harmonic transition-state theory on RPBE//rev-vdW-DF2 run on surface step BH2OC(CH3)(CHC(CH3)(O))* → BHOC(CH3)(CHC(CH3)(O))* + H* on the Ru(10-15) surface finished: 200 °C forward rate constant, log10(k/s⁻¹) = 13.0, 300 °C forward rate constant, log10(k/s⁻¹) = 13.1, 400 °C forward rate constant, log10(k/s⁻¹) = 13.1, log10 of the reverse rate coefficient in s⁻¹ per surface site at 300 °C, for unit coverages of the reacting species = 8.3, log10 of the reaction probability per incident gas molecule at 300 °C = 0.0
HSE06 on r2SCAN geometries run on SiGe (F-43m) with Bi on 3.12% of the Ge sites (7.3×10²⁰ cm⁻³), ordered alloy, periodic array of neutral dopants, at the undoped r2SCAN lattice, no spin-orbit coupling (remark: not checked against measurements) finished: doping-induced valence band edge shift (aligned at the host cores) = -0.022 eV, spectral weight retained by the valence band edge = 99 %, Bi character of the VBM = 2.6 %, host-core-aligned shift of the conduction band minimum (CBM) with doping = -0.094 eV, remaining spectral weight at the bottom of the conduction band = 91 %, bismuth character of the conduction band edge = 5.9 %
ωB97M-V/SMD//B3LYP-D4 run on the aqueous cleavage of the Ge-O bond of Ge(OH)3-OGe(OH)3 (a cluster model of GeO2) by two HF, 3 further explicit waters, etchant at 1 mol/L, its parts already together, an alternative to the lowest path found, associative path (remark: this method missed its lab check) finished: Δ‡G at 25 °C (greatest increase from the reactants or any preceding local minimum) = 43.3 kJ mol⁻¹
PBE0-D3(BJ)//ωB97X-D3(BJ) run on gas-phase dissociative electron attachment e⁻ + TiF4(SMe2) → TiF3(SMe2)⁻ (as loosely held pieces) + F (remark: not checked against measurements) finished: Eth (thermochemical, 0 K) = 4.93 eV
transition-state theory on optB88-vdW//r2SCAN+rVV10 run on bare TiN(100), RuO4 adsorbed on a full inhibitor layer of 3-hexyne (bound by hexyne → C6H9* + ½ H2; 2.8 per nm²), 1.78 nm² cell (remark: not checked against measurements; its electronic state is in doubt; with estimated vibrations) finished: activation energy of non-dissociative desorption at 250 °C (Arrhenius) = 4.07 eV, decadic logarithm of the molecular desorption rate constant in s⁻¹ at 150 °C = -30.8, decadic logarithm of the molecular desorption rate constant in s⁻¹ at 250 °C = -21.5, decadic logarithm of the molecular desorption rate constant in s⁻¹ at 350 °C = -15.2
HSE06 ΔSCF on r2SCAN geometries run on baddeleyite-type hafnium dioxide, (H(i) + C(O)) complex, charge +3, on the O site with 3 Hf at 2.04 to 2.14 Å, atom: Hf with 6 O at 2.04 to 2.17 Å and 1 C at 2.35 Å, 2.2 Å from the defect (remark: such values missed their lab check, which had only other elements; the frozen core may make Hf's shifts 10 to 20% too large) finished: ΔEB(Hf 4f) relative to the perfect crystal = 0.71 eV
B2GP-PLYP-D3(BJ)//ωB97X-D3(BJ) run on gas-phase dissociative ionization e⁻ + SnMe3(OMe) → SnMe2(OMe)⁺ + CH3 + 2 e⁻ (remark: not checked against measurements) finished: Eth (thermochemical, 0 K) = 9.34 eV
ωB97X-D3(BJ) run on gas-phase reaction CoCp(CO)2 + Si(NH2)4 → Co(NHSi(NH2)3)(CO)2 + CpH, second reactant: a molecular model of an amino group; surface modeled: silicon nitride finished: reacting Co-C bond length in reactant 1 = 2.06 Å, Mayer bond order (MBO) of the reactive Co–C bond in the first reactant = 2.08, Hirshfeld charge of Co in the first reactant = 0.00 e, R_H–N (reacting bond in reactant 2) = 1.01 Å, Mayer bond order in reactant 2 of the H–N bond involved in the reaction = 0.95
ωB97M-V//ωB97X-D3(BJ) run on gaseous TiI3⁻, anion of: titanium triiodide finished: multiplicity of the electronic ground state = 3
r2SCAN+rVV10 run on one Ne atom on substrate-free graphene with a hexagonal six-vacancy cluster and O_C substitutions at its 6 rim sites, at the saddle point for passage through the sheet finished: sheet deformation energy = 0.00 eV, total magnetization = 0.00 μB
PBE0-D3(BJ)//ωB97X-D3(BJ) run on gaseous CH2OH, name: hydroxymethyl radical (remark: this method's mean absolute error is over its lab check's limit; the ion is at best metastable) finished: electron affinity (adiabatic) = -0.41 eV
r2SCAN with HSE06 band edges run on anosovite-type tritantalum pentanitride, point defect C(i) (remark: a lower state may be missing) finished: zero-phonon line for hole capture in charge state -2 = 1.67 eV, Franck-Condon shift dFC for capture of a hole by a center of charge -2 = 0.59 eV, mean phonon energy ħω for hole capture at q = -2 = 55 meV, lower bound on the Huang–Rhys factor S for hole capture in charge state -2 = 10.8, classical hole capture barrier (q = -2) = 0.49 eV, full width at half maximum of the emission band at 300 K for hole capture at charge -2 = 0.48 eV